Simulation summary

Crystal; Symmetry; System; Functional; Remark; Result; observed
ordered Cd0.8Hg0.2S0.2Se0.8; #160; -; PET-MAD-S 1.6 (machine-learned potential); without LO-TO splitting; top optical phonon 270 cm-1; -
MnCo2Al; #225; +1.6% (001) biaxial strain, out-of-plane dimension fixed; PBEsol; -; lowest optical phonon at the zone centre (negative if imaginary) 228.6 cm⁻¹; -
pyrochlore Ca2Ta2O7; -; 5 GPa; r2SCAN; -; static permittivity 50.5; Ca2Ta2O7 (monoclinic weberite polytype) at ambient pressure: static permittivity 22.6 (ceramic, microwave frequency, corrected for porosity)
YFCl2; C2/c; -; PBEsol; -; highest zone-centre vibration of the computed cell 469.6 cm⁻¹; -